Computed values

[rev-vdW-DF2] clean Ir(111) surface, band of the antisymmetric Pt-C stretch of CH3 bonded to Pt (one mode per cell) at the reacting site after the step Pt(MeCp)Me3 → Pt(MeCp)Me2* + Me*, A_cell = 1.0 nm² (remark: other bonds also changed, which the equation doesn't show; the product may have lower forms): mean length of the stretching bonds = 2.103 Å
[rev-vdW-DF2] Ru(0001) surface with a (2×2) overlayer of O in hcp hollows at 0.25 ML coverage, band of the C-H stretch of CH2 bonded to C and Ru (the lower in wavenumber of 2 such; one mode per cell) at the reacting site after the step Pt(MeCp)Me3 → C9H15Pt* + H* (Pt(MeCp)Me3 dissociates at a C-H bond of the ring's methyl), A_cell = 1.0 nm² (remark: the product may have lower forms): mean length of the stretching bonds = 1.108 Å